Simulation summary

Formula & Symmetry & Functional & Result \\
\hline
MgP$_{2}$ & #33 & DFT-HSE06 & calculated E$_{g}$ (direct) 2.365 eV \\
YSeCl & #216 & GW (G₀W₀@PBE) & calculated E$_{g}$ (direct) 3.731 eV; median optical transition energy 6.943 eV \\
ZnSiO$_{3}$ (zinc metasilicate) & #38 & CAM-B3LYP & calculated E$_{g}$ (direct) 8.055 eV \\
Ag$_{3}$HfF$_{7}$ & #8 & DFT-HSE06 & calculated E$_{g}$ (direct) 3.967 eV \\